Computed values

ZrTaIr2 [P4/mmm] was studied in PET-OMAD-S (machine-learned potential) (remark: without LO-TO splitting), where its maximum zone-center phonon frequency (no LO-TO splitting) equals 196 cm-1.
Within MACE-MPA-0 (machine-learned potential), tetragonal ordered Mg0.2Hg0.4Zn0.4Se [I-4m2] (remark: without LO-TO splitting) is found to have a maximum zone-center phonon frequency (no LO-TO splitting) of 282 cm-1.